Relaxed structures from a DFT study of these cases:
- Ag on Nb's site in NbB2 (P6/mmm)
- Ag on B's site in NbB2 (P6/mmm)
- interstitial Ag in NbB2 (P6/mmm)
- an added Ag atom in NbB2 (P6/mmm)
- Ag migration by the interstitial mechanism in NbB2 (P6/mmm)
- Ag migration by the vacancy mechanism in NbB2 (P6/mmm)

They can include metastable forms and reference structures, such as a clean host or a free molecule. Learned potentials proposed many of the starting structures, and made any amorphous part.

The perfect supercell (128 B and 64 Nb atoms), relaxed in r2SCAN:
192
Lattice="6.2041 -10.7459 0 -6.2041 -10.7459 0 0 0 -13.2958" pbc="T T T"
B -0.002 -19.699 -11.635
B -0.002 -17.907 -11.635
B -1.553 -17.012 -11.635
B 1.549 -17.012 -11.635
B -1.553 -15.221 -11.635
B 1.549 -15.221 -11.635
B -3.104 -14.326 -11.635
B -0.002 -14.326 -11.635
B 3.1 -14.326 -11.635
B -3.104 -12.534 -11.635
B -0.002 -12.534 -11.635
B 3.1 -12.534 -11.635
B -4.655 -11.64 -11.635
B -1.553 -11.639 -11.635
B 1.549 -11.639 -11.635
B 4.651 -11.639 -11.635
B -4.655 -9.848 -11.635
B -1.553 -9.848 -11.635
B 1.549 -9.848 -11.635
B 4.651 -9.848 -11.635
B -3.104 -8.953 -11.635
B -0.002 -8.953 -11.635
B 3.1 -8.953 -11.635
B -3.104 -7.161 -11.635
B -0.002 -7.161 -11.635
B 3.1 -7.161 -11.635
B -1.553 -6.267 -11.635
B 1.549 -6.267 -11.635
B -1.553 -4.475 -11.635
B 1.549 -4.475 -11.635
B -0.002 -3.58 -11.635
B -0.002 -1.788 -11.635
Nb 1.549 -18.803 -9.973
Nb -0.002 -16.117 -9.973
Nb 3.1 -16.117 -9.973
Nb -1.553 -13.43 -9.973
Nb 1.549 -13.43 -9.973
Nb 4.651 -13.43 -9.973
Nb -3.104 -10.744 -9.973
Nb -0.002 -10.744 -9.973
Nb 3.1 -10.744 -9.973
Nb 6.202 -10.744 -9.973
Nb -1.553 -8.057 -9.973
Nb 1.549 -8.057 -9.972
Nb 4.651 -8.057 -9.974
Nb -0.002 -5.371 -9.973
Nb 3.1 -5.371 -9.973
Nb 1.549 -2.684 -9.972
B -0.002 -19.699 -8.311
B -0.002 -17.907 -8.311
B -1.553 -17.013 -8.311
B 1.549 -17.012 -8.311
B -1.553 -15.221 -8.311
B 1.549 -15.221 -8.311
B -3.104 -14.326 -8.311
B -0.002 -14.326 -8.311
B 3.1 -14.326 -8.311
B -3.104 -12.534 -8.311
B -0.002 -12.534 -8.311
B 3.1 -12.534 -8.311
B -4.655 -11.64 -8.311
B -1.553 -11.64 -8.311
B 1.549 -11.639 -8.311
B 4.651 -11.64 -8.311
B -4.655 -9.848 -8.311
B -1.553 -9.848 -8.311
B 1.549 -9.848 -8.311
B 4.651 -9.848 -8.311
B -3.104 -8.953 -8.311
B -0.002 -8.953 -8.311
B 3.1 -8.953 -8.311
B -3.104 -7.161 -8.311
B -0.002 -7.161 -8.311
B 3.1 -7.161 -8.311
B -1.553 -6.267 -8.311
B 1.549 -6.267 -8.311
B -1.553 -4.475 -8.311
B 1.549 -4.475 -8.311
B -0.002 -3.58 -8.311
B -0.002 -1.788 -8.311
Nb 1.549 -18.803 -6.649
Nb -0.002 -16.117 -6.649
Nb 3.1 -16.117 -6.649
Nb -1.553 -13.43 -6.649
Nb 1.549 -13.43 -6.65
Nb 4.651 -13.43 -6.649
Nb -3.104 -10.744 -6.649
Nb -0.002 -10.744 -6.649
Nb 3.1 -10.744 -6.649
Nb 6.202 -10.744 -6.649
Nb -1.553 -8.057 -6.649
Nb 1.549 -8.057 -6.649
Nb 4.651 -8.057 -6.649
Nb -0.002 -5.371 -6.649
Nb 3.1 -5.371 -6.649
Nb 1.549 -2.684 -6.65
B -0.002 -19.699 -4.987
B -0.002 -17.907 -4.987
B -1.553 -17.013 -4.987
B 1.549 -17.012 -4.987
B -1.553 -15.221 -4.987
B 1.549 -15.221 -4.987
B -3.104 -14.326 -4.987
B -0.002 -14.326 -4.987
B 3.1 -14.326 -4.987
B -3.104 -12.534 -4.987
B -0.002 -12.534 -4.987
B 3.1 -12.534 -4.987
B -4.655 -11.64 -4.987
B -1.553 -11.639 -4.987
B 1.549 -11.639 -4.987
B 4.651 -11.639 -4.987
B -4.655 -9.848 -4.987
B -1.553 -9.848 -4.987
B 1.549 -9.848 -4.987
B 4.651 -9.848 -4.987
B -3.104 -8.953 -4.987
B -0.002 -8.953 -4.987
B 3.1 -8.953 -4.987
B -3.104 -7.161 -4.987
B -0.002 -7.161 -4.987
B 3.1 -7.161 -4.987
B -1.553 -6.267 -4.987
B 1.549 -6.267 -4.987
B -1.553 -4.475 -4.987
B 1.549 -4.475 -4.987
B -0.002 -3.58 -4.987
B -0.002 -1.788 -4.987
Nb 1.549 -18.803 -3.325
Nb -0.002 -16.116 -3.325
Nb 3.1 -16.117 -3.325
Nb -1.553 -13.43 -3.326
Nb 1.549 -13.43 -3.325
Nb 4.651 -13.43 -3.326
Nb -3.104 -10.744 -3.325
Nb -0.002 -10.744 -3.325
Nb 3.1 -10.744 -3.325
Nb 6.202 -10.744 -3.325
Nb -1.553 -8.057 -3.326
Nb 1.549 -8.057 -3.325
Nb 4.651 -8.057 -3.326
Nb -0.002 -5.371 -3.325
Nb 3.1 -5.371 -3.325
Nb 1.549 -2.684 -3.325
B -0.002 -19.699 -1.663
B -0.002 -17.907 -1.663
B -1.553 -17.012 -1.663
B 1.549 -17.012 -1.663
B -1.553 -15.221 -1.663
B 1.549 -15.221 -1.663
B -3.104 -14.326 -1.663
B -0.002 -14.326 -1.663
B 3.1 -14.326 -1.663
B -3.104 -12.534 -1.663
B -0.002 -12.534 -1.663
B 3.1 -12.534 -1.663
B -4.655 -11.64 -1.663
B -1.553 -11.64 -1.663
B 1.549 -11.639 -1.663
B 4.651 -11.639 -1.663
B -4.655 -9.848 -1.663
B -1.553 -9.848 -1.663
B 1.549 -9.848 -1.663
B 4.651 -9.848 -1.663
B -3.104 -8.953 -1.663
B -0.002 -8.953 -1.663
B 3.1 -8.953 -1.663
B -3.104 -7.161 -1.663
B -0.002 -7.161 -1.663
B 3.1 -7.161 -1.663
B -1.553 -6.267 -1.663
B 1.549 -6.267 -1.663
B -1.553 -4.475 -1.663
B 1.549 -4.475 -1.663
B -0.002 -3.58 -1.663
B -0.002 -1.788 -1.663
Nb 1.549 -18.803 -0.001
Nb -0.002 -16.117 -0.001
Nb 3.1 -16.117 -0.001
Nb -1.553 -13.43 -0.001
Nb 1.549 -13.43 -0.001
Nb 4.651 -13.43 -0.001
Nb -3.104 -10.744 -0.001
Nb -0.002 -10.744 -0.001
Nb 3.1 -10.744 -0.001
Nb 6.202 -10.744 -0.001
Nb -1.553 -8.057 0
Nb 1.549 -8.057 -0.001
Nb 4.651 -8.057 -0.001
Nb -0.002 -5.371 -0.001
Nb 3.1 -5.371 -0.001
Nb 1.549 -2.684 -0.001
